Calculations on the (0 0 1) surface plane of baddeleyite-type hafnia (10.3 Å thick layer) with SevenNet-0 (machine-learned potential) yield a γ_surf of 1.39 J/m2.
With DFT-PBEsol, we obtain for the (0001) surface plane of trigonal SnO2 (tin dioxide) (P3_221, no. 154) (8.3 Å thick layer) an average nearest-neighbor distance ⟨d_NN⟩ of 1.957 Å, a film thickness measured between the outermost atomic centers of 6.128 Å and a shortest nearest-neighbor distance of 1.923 Å.
With DFT-PBE, we obtain for a Hg_In center in rhombohedral InAg3O2 (R-3m, no. 166) (1 out of 4) a substitution energy E_sub of 0.63 eV.
With DFT-r2SCAN, we obtain for an Al_Zn center (next to 1 Se and 3 Te) in monoclinic ordered Cd0.5Zn0.5Se0.5Te0.5 (Cm, no. 8) (dopant: Al, 8.33%) a lattice parameter a of 22.58 Å, a unit-cell parameter b of 4.339 Å, a length of lattice vector c of 7.512 Å, an avg. dopant–NN distance (4 neighbors) of 2.587 Å and an atomic volume change ΔΩ/Ω_0 of 0.876 %.
Calculations on the (10-10) surface plane of hexagonal MoN (molybdenum mononitride) (P6_3/mmc, no. 194) (9.8 Å thick layer) with DFT-PBEsol yield a γ_surf of 2.26 J/m2.
With PET-OMat-S (machine-learned potential), we obtain for hexagonal ZrN (zirconium nitride) (P6_3/mmc, no. 194) a ΔE_f of -1.47 eV atom⁻¹. As measured, ZrN (Fm-3m) has a formation enthalpy of -365.3 kJ/mol (298.15 K).
With vdW-DF, we obtain for a neutral V_Mo center (next to 3 Se and 3 Te) in trigonal ordered W0.5Mo0.5Se1.5Te0.5 (P3m1, no. 156) (36-atom supercell, elemental reference states) (remark: doubtful: it includes the strain energy of another functional's geometry) a ΔE_f of 3.07 eV.
With DFT-r2SCAN, we obtain for a Sb_Pb center (site 6 of 6) in trigonal Pb6SSe3Te2 (P3m1, no. 156) (1 out of 18) a lattice parameter a of 4.412 Å, an avg. dopant–NN distance (6 neighbors) of 2.973 Å and an atomic volume change ΔΩ/Ω_0 of -0.126 %.
With DFT-PBEsol, we obtain for a Cr_Fe center in cubic Co2FeAl (Fm-3m, no. 225) (1 out of 8) a substitution energy E_sub of 0.56 eV.
Calculations on the (11-20) surface of Sc3AlN4 (R-3m) (4.6 Å film) with DFT-r2SCAN yield a γ_surf of 3.19 J/m2.
Calculations on a neutral Ni_Sc center in cubic ScNi2 (Fd-3m, no. 227) (simulation box of 24 atoms) with DFT-PBEsol yield a mean density of states in a window of roughly ±0.4 eV centred on E_F of 0.835 states/eV per atom.
Calculations on the (1 0 0) surface plane of orthorhombic SnSi2CGe2 (Imm2, no. 44) (5.6 Å thick layer) with DFT (LDA) yield a γ_surf of 1.29 J/m2.
Calculations on trigonal ordered Mg0.5Cd0.5Se (P3m1, no. 156) with PBE+D3(BJ) yield a calculated largest eigenvalue gap in the neighborhood of the Fermi level of 1.288 eV and a calculated energy separation between the highest filled and lowest empty states of 1.288 eV.
Calculations on the (0 1 0) surface plane of orthorhombic YSc2N3 (Immm, no. 71) (6.9 Å thick layer) with DFT-PBEsol yield an average nearest-neighbor distance ⟨d_NN⟩ of 2.240 Å, a film thickness measured between the outermost atomic centers of 4.625 Å and a shortest nearest-neighbor distance of 2.208 Å.
With vdW-DF2, we obtain for As substituting for Se (next to 3 Ta) in TaSnSe4 (P-3m1) (6.25% As) a mean density of states in a window of roughly ±0.4 eV centred on E_F of 0.441 states/eV per atom.
With DFT-r2SCAN, we obtain for the (10-10) surface plane of rhombohedral ordered Mg0.5Zn0.5Se (R-3m, no. 166) (4.4 Å thick layer) a γ_surf of 0.41 J/m2.